{"formula": "F2 Sr2 Te1", "sg": "I4/mmm, no. 139", "xc": "G0W0 from HSE06", "least direct gap by G0W0 from HSE06 [eV]": 4.64, "excess of the least direct gap over the band gap by G0W0 from HSE06 [eV]": 0.42}
{"formula": "Ag1 Al1 Cd2 Te4", "sg": "I-42m, no. 121", "xc": "G0W0 from HSE06", "least direct gap by G0W0 from HSE06 [eV]": 2.18, "excess of the least direct gap over the band gap by G0W0 from HSE06 [eV]": 0.00}